Computed values

Compound	Space group	Theory	Result
Au$_{2}$InZn	P2$_{1}$/m, #11	r2SCAN	elastic constant (C44) 3.0 GPa; elastic constant (C55) 17.4 GPa; elastic constant (C66) 28.5 GPa; elastic constant (C15) -2.6 GPa; elastic constant (C25) 5.0 GPa; elastic constant (C35) 3.7 GPa
ordered HfSe$_{1.5}$S$_{0.5}$	P$\bar{3}$m1, #164	r2SCAN+rVV10	elastic constant (C11) 132 GPa; elastic constant (C12) 25.6 GPa; elastic constant (C13) 8.3 GPa; elastic constant (C33) 36.2 GPa; elastic constant (C44) 10.5 GPa; elastic constant (C14) -3.1 GPa
Ca2LaPt2	P21/m	r2SCAN	elastic constant (C46) -3.8 GPa
Ba$_{3}$O$_{9}$Ti$_{2}$V	C2/m, #12	r2SCAN+U	elastic constant (C46) 14.5 GPa
YAuOSe	Cmme	r2SCAN	elastic constant (C44) 20.1 GPa; elastic constant (C55) 37.6 GPa; elastic constant (C66) 45.7 GPa
Cs2HgSiTe4	I-42m	r2SCAN+rVV10	elastic constant (C11) 31.3 GPa; elastic constant (C12) 13.0 GPa; elastic constant (C13) 9.0 GPa; elastic constant (C33) 57.0 GPa; elastic constant (C44) 8.1 GPa; elastic constant (C66) 5.7 GPa
Co2IrPd	P4/mmm	r2SCAN	elastic constant (C11) 388 GPa; elastic constant (C12) 86.7 GPa; elastic constant (C13) 177 GPa; elastic constant (C33) 297 GPa; elastic constant (C44) 129 GPa; elastic constant (C66) 74.4 GPa
CsN$_{9}$Sr	C2/c, #15	r2SCAN	elastic constant (C46) -3.9 GPa
ordered Sr$_{3}$As$_{0.5}$P$_{1.5}$	P2$_{1}$/c, #14	r2SCAN+rVV10	elastic constant (C44) 17.4 GPa; elastic constant (C55) 15.3 GPa; elastic constant (C66) 13.1 GPa; elastic constant (C15) -0.5 GPa; elastic constant (C25) 2.5 GPa; elastic constant (C35) -3.1 GPa
AgCr$_{8}$Cu$_{3}$Se$_{16}$	R3m, #160	r2SCAN	elastic constant (C11) 114 GPa; elastic constant (C12) 60.8 GPa; elastic constant (C13) 58.9 GPa; elastic constant (C33) 116 GPa; elastic constant (C44) 25.3 GPa; elastic constant (C14) -1.7 GPa
C$_{14}$H$_{6}$Ag$_{2}$N$_{2}$NiO$_{10}$	P$\bar{1}$, #2	r2SCAN+rVV10	elastic constant (C11) 58.5 GPa; elastic constant (C12) 23.2 GPa; elastic constant (C13) 23.8 GPa; elastic constant (C22) 38.4 GPa; elastic constant (C23) 27.4 GPa; elastic constant (C33) 42.1 GPa
CuGaSTe	I2$_{1}$2$_{1}$2$_{1}$, #24	r2SCAN	elastic constant (C11) 92.6 GPa; elastic constant (C12) 54.3 GPa; elastic constant (C13) 51.8 GPa; elastic constant (C22) 92.2 GPa; elastic constant (C23) 53.5 GPa; elastic constant (C33) 93.8 GPa
C$_{4}$H$_{8}$Cl$_{3}$MoO$_{2}$	P$\bar{1}$, #2	r2SCAN+rVV10	elastic constant (C44) 8.7 GPa; elastic constant (C55) 6.1 GPa; elastic constant (C66) 12.2 GPa; elastic constant (C14) 0.9 GPa; elastic constant (C15) 0.5 GPa; elastic constant (C16) -1.8 GPa
CrB-type GeY	Cmcm, #63	r2SCAN	elastic constant (C11) 162 GPa; elastic constant (C12) 36.9 GPa; elastic constant (C13) 72.3 GPa; elastic constant (C22) 193 GPa; elastic constant (C23) 18.6 GPa; elastic constant (C33) 157 GPa
NiPdZr$_{2}$	Amm2, #38	r2SCAN	elastic constant (C11) 210 GPa; elastic constant (C12) 136 GPa; elastic constant (C13) 124 GPa; elastic constant (C22) 184 GPa; elastic constant (C23) 104 GPa; elastic constant (C33) 219 GPa
B$_{4}$TaTi	Immm, #71	r2SCAN	elastic constant (C44) 266 GPa; elastic constant (C55) 262 GPa; elastic constant (C66) 282 GPa